First-principles data

polar orthorhombic (Pca21) ZrO2 with uncompensated vacancies on 6.25% of the O sites, stress-free, Zr32O60 cell | LDA (remark: not checked against measurements) | mean strain-clamped static permittivity, electronic plus ionic 24.7 | mean optical dielectric constant 6.80 | clamped static relative permittivity along a (long axis) 22.3 | b-axis static k value at fixed strain 26.3 | clamped static relative permittivity along the polar axis c 25.4
lanthanum–aluminum co-doped tetragonal ZrO2 (P42/nmc), on 6.25% and 6.25% of cation sites respectively, with 3.12% of O sites vacant as compensation, stress-free, one quasi-random Zr28La2Al2O62 cell | GGA-PBEsol (remark: the same calculation in r2SCAN+rVV10 missed its lab check; the tetragonal cell is distorted, and is tetragonal only on average) | mean strain-clamped static permittivity, electronic plus ionic 29.4 | smallest principal static relative permittivity, strain-clamped 25.3 | middle principal static relative permittivity at fixed strain 30.7 | highest principal component of the static clamped-strain permittivity 32.1
monoclinic ZrO2, space group P21/c, doped with calcium (3.12% of cation sites) and containing 1.56% compensating oxygen vacancies, stress-free, one quasi-random Zr31CaO63 cell | r²SCAN | mean strain-clamped static permittivity, electronic plus ionic 19.9 | smallest principal static relative permittivity, strain-clamped 16.6 | middle principal static relative permittivity at fixed strain 20.9 | highest principal component of the static clamped-strain permittivity 22.2
polar orthorhombic (Pca21) Hf0.5Zr0.5O2 with Mo on 12.5% of the cation sites and compensating vacancies on 6.25% of the cation sites, stress-free, one quasi-random Zr14Hf12Mo4O64 cell | r2SCAN+rVV10 | mean strain-clamped static permittivity, electronic plus ionic 27.8 | clamped static relative permittivity along a (long axis) 23.1 | b-axis static k value at fixed strain 27.8 | clamped static relative permittivity along the polar axis c 32.5
Gd,Ge-codoped m-HfO2 (P21/c), 12.5% Gd and 6.25% Ge per cation site, compensating V_O on 3.12% of O sites, stress-free, one quasi-random Hf26Gd4Ge2O62 cell | r²SCAN (remark: a more distorted form of the stress-free monoclinic phase is lower) | mean strain-clamped static permittivity, electronic plus ionic 17.8 | smallest principal static relative permittivity, strain-clamped 15.4 | middle principal static relative permittivity at fixed strain 18.1 | highest principal component of the static clamped-strain permittivity 19.8
perovskite SrTiO3/CaZrO3 (111) superlattice, 2 and 2 cation planes in turn, stress-free, space group R3, pseudocubic axes a ≤ b ≤ c, single domain at 0 K and fixed strain | LDA (remark: the same calculation in r2SCAN+rVV10 missed its lab check; the cell is polar, so this may be a frozen ferroelectric's response; omits the quantum motion that keeps real SrTiO3 non-polar) | isotropic average of the static dielectric tensor 35.0 | out-of-plane static dielectric constant 34.3 | ε_a(0) 34.8 | zero-frequency dielectric constant for E ∥ b 35.0 | static dielectric constant along c 35.1
anatase polymorph of TiO2 with 2 Ga and 1 Mo incorporated substitutionally at Ti sites for every 16 formula units, lowest arrangement found, stress-free, space group P-4m2, the ideal anatase cell's axes a ≤ b, single domain at 0 K and fixed strain | r2SCAN+rVV10 with PBEsol's Born charges and ε∞ (remark: this method missed its lab check) | isotropic average of the static dielectric tensor 39.7 | ε_a(0) 47.4 | zero-frequency dielectric constant for E ∥ b 47.4 | static dielectric constant along c 24.4
perovskite-phase KNbO3, (001) film at +2% biaxial strain, space group Amm2, pseudocubic axes a ≤ b, single domain at 0 K and fixed strain | r2SCAN+rVV10 with PBEsol's Born charges and ε∞ (remark: this method missed its lab check; the cell is polar, so this may be a frozen ferroelectric's response) | isotropic average of the static dielectric tensor 47.1 | out-of-plane static dielectric constant 103 | ε_a(0) 19.4 | zero-frequency dielectric constant for E ∥ b 19.5 | static dielectric constant along c 103
tetragonal (P42/nmc) Hf0.5Zr0.5O2 with Al on 3.12% of the cation sites and F on 1.56% of the anion sites, stress-free, one quasi-random Zr16Hf15AlO63F cell | r2SCAN+rVV10 (remark: this method missed its lab check; functionals disagree widely) | mean strain-clamped static permittivity, electronic plus ionic 57.0 | smallest principal static relative permittivity, strain-clamped 18.3 | middle principal static relative permittivity at fixed strain 71.2 | highest principal component of the static clamped-strain permittivity 81.6
HfO2 (T phase, P42/nmc symmetry), stress-free | HSE (remark: the same calculation in r2SCAN+rVV10 missed its lab check; functionals disagree widely) | mean strain-clamped static permittivity, electronic plus ionic 81.3 | smallest principal static relative permittivity, strain-clamped 17.1 | middle principal static relative permittivity at fixed strain 113.3 | highest principal component of the static clamped-strain permittivity 113.3
tetragonal (P42/nmc) Hf0.5Zr0.5O2 with Al on 6.25% of the cation sites, Y on 6.25% of the cation sites and compensating vacancies on 3.12% of the O sites, stress-free, one quasi-random Hf14Zr14Al2Y2O62 cell | r2SCAN+rVV10 (remark: this method missed its lab check; the tetragonal cell is distorted, and is tetragonal only on average) | mean strain-clamped static permittivity, electronic plus ionic 26.8 | smallest principal static relative permittivity, strain-clamped 23.7 | middle principal static relative permittivity at fixed strain 26.3 | highest principal component of the static clamped-strain permittivity 30.4
rutile-structured TiO2 with 2 aluminum substituted for titanium and 1 missing oxygen atom per 8 formula units, lowest arrangement found, (110) film strained 50% of the way to the lattice of RuO2, space group Cm, the ideal rutile cell's axes a ≤ b, single domain at 0 K and fixed strain | GGA-PBEsol (remark: the same calculation in r2SCAN+rVV10 missed its lab check; the cell is polar, so this may be a frozen ferroelectric's response; undoped rutile TiO2 comes out much too soft) | isotropic average of the static dielectric tensor 52.9 | out-of-plane static dielectric constant 30.0 | ε_a(0) 30.7 | zero-frequency dielectric constant for E ∥ b 30.7 | static dielectric constant along c 97.2
coherent rutile TiO2/SnO2 multilayer with periodic (100) stacking, 2 and 1 cation planes in turn, stress-free, space group Pnn2, the ideal rutile cell's axes, single domain at 0 K and fixed strain | r2SCAN+rVV10 with PBEsol's Born charges and ε∞ (remark: this method missed its lab check; the rutile cell can't hold a distortion that may lower it; functionals disagree on how polar it is; the cell is polar, so this may be a frozen ferroelectric's response; undoped rutile TiO2 comes out much too soft) | isotropic average of the static dielectric tensor 89.5 | out-of-plane static dielectric constant 30.6 | ε_a(0) 30.6 | zero-frequency dielectric constant for E ∥ b 40.9 | static dielectric constant along c 197
zirconium-substituted tetragonal HfO2 (P42/nmc) with a cation doping level of 25% and sequential dopant filling of adjacent cation layers parallel to (100) of the ferroelectric phase, stress-free, Hf24Zr8O64 cell | HSE (remark: the same calculation in r2SCAN+rVV10 missed its lab check; functionals disagree widely) | mean strain-clamped static permittivity, electronic plus ionic 74.5 | smallest principal static relative permittivity, strain-clamped 17.4 | middle principal static relative permittivity at fixed strain 103.1 | highest principal component of the static clamped-strain permittivity 103.1
tetragonal polymorph of Hf0.5Zr0.5O2 (P42/nmc) with 12.5% of its cation sites taken by Al and 12.5% by Ta, stress-free, one quasi-random Hf12Zr12Al4Ta4O64 cell | r2SCAN+rVV10 (remark: this method missed its lab check; the tetragonal cell is distorted, and is tetragonal only on average) | mean strain-clamped static permittivity, electronic plus ionic 25.8 | smallest principal static relative permittivity, strain-clamped 16.7 | middle principal static relative permittivity at fixed strain 26.8 | highest principal component of the static clamped-strain permittivity 33.8
monoclinic HfO2, space group P21/c, doped with chromium (18.8% of cation sites) and containing 4.69% compensating oxygen vacancies, stress-free, one quasi-random Hf26Cr6O61 cell | HSE | mean strain-clamped static permittivity, electronic plus ionic 16.4 | smallest principal static relative permittivity, strain-clamped 14.5 | middle principal static relative permittivity at fixed strain 17.0 | highest principal component of the static clamped-strain permittivity 17.9